{"compound": "hafnium gallium boride (Hf₆Ga₂B)", "space_group": "P4/mmm", "method": "vdW-DF-cx", "remark": "doubtful: it includes the strain energy of another functional's geometry", "E_form [eV atom⁻¹]": -0.30}